First-principles data

r2SCAN + SOC predicts that conduction electrons in lonsdaleite silicon (remark: The undoped crystal's own electrons and holes change the coefficient by 10 μV/K or more up to 10¹⁸ per cm³ at 600 K and up to 10¹⁹ at 900 K, and the second set's often at heavier doping and lower temperature too. Those values hang on the gap, and on giving electrons and holes the same relaxation time. r2SCAN usually makes a gap too narrow. HSE06 gives these bands a gap of 0.95 eV) has a Seebeck coefficient at 300 K (doping 1e+18 per cm³) of -502 μV/K, a Seebeck coefficient at 300 K (doping 1e+19 per cm³) of -306 μV/K, a Seebeck coefficient at 300 K (doping 1e+20 per cm³) of -132 μV/K and a Seebeck coefficient at 300 K (doping 1e+21 per cm³) of -55 μV/K.
r²SCAN gives YZr₄N₄ (yttrium zirconium nitride) [I4/m, no. 87] a resistivity at 300 K (a) of 38 μΩ cm and a resistivity at 300 K (c) of 25 μΩ cm.
r²SCAN predicts that HoN [Fm-3m] has a mean on site force constant (Ho) of 212 N/m and a mean on site force constant (N) of 150 N/m.
r²SCAN predicts that Pb₂O₃ (lead sesquioxide) [P2₁/c, no. 14] has a thermal expansion at 300 K (a) of 7.9 ppm/K, a thermal expansion at 300 K (b) of 12.8 ppm/K and a thermal expansion at 300 K (c) of 2.0 ppm/K.
r²SCAN predicts that Nb2F5 [Im-3m] has a mean phonon frequency (Nb) of 254 cm-1 and a mean phonon frequency (F) of 315 cm-1.
r²SCAN gives monoclinic strontium aluminate (300 K) a frequency below which heat is carried (50%) of 50 cm-1 and a frequency below which heat is carried (90%) of 342 cm-1.
r²SCAN predicts that KLiYF5 [P21/c] has an electron Frohlich coupling of 4.21, an electron polaron binding of 235 meV, an electron polaron mass of 1.8 m_e and a mean longitudinal polar phonon of 52 meV.
r²SCAN predicts that LaSbO₄ (lanthanum orthoantimonate) [C2/c, no. 15] (600 K) has a frequency below which heat is carried (50%) of 66 cm-1 and a frequency below which heat is carried (90%) of 259 cm-1.
r2SCAN + SOC gives holes in CuCdAlTe3 [Cm] (remark: The undoped crystal's own electrons and holes change the coefficient by 10 μV/K or more up to 10¹⁸ per cm³ at 900 K, and the second set's often at heavier doping and lower temperature too. Those values hang on the gap, and on giving electrons and holes the same relaxation time. r2SCAN usually makes a gap too narrow. HSE06 gives these bands a gap of 1.36 eV) a highest power factor over relaxation time (with a coefficient of at least 100 microvolt per K, 300 K) of 6.6 ×10¹⁰ W/(m K² s).
r²SCAN gives InAlP₂ (indium aluminum phosphide) [I4̄2d, no. 122] a compliances at 0 K (S11 + S12) of 8.82 1/TPa, a compliances at 0 K (S13) of -4.53 1/TPa and a compliances at 0 K (S33) of 13.3 1/TPa.
r2SCAN+U gives WMoF6 [R-3] (at 300 K) a frequency below which heat is carried in 100 nm grains (50%) of 59 cm-1 and a frequency below which heat is carried in 100 nm grains (90%) of 153 cm-1.
HSE06 + SOC gives conduction electrons in SnSO₄ (stannous sulfate) [P1̄, no. 2] a Seebeck coefficient at 900 K (doping 1e+18 per cm³) of -686 μV/K, a Seebeck coefficient at 900 K (doping 1e+19 per cm³) of -488 μV/K, a Seebeck coefficient at 900 K (doping 1e+20 per cm³) of -295 μV/K and a Seebeck coefficient at 900 K (doping 1e+21 per cm³) of -132 μV/K.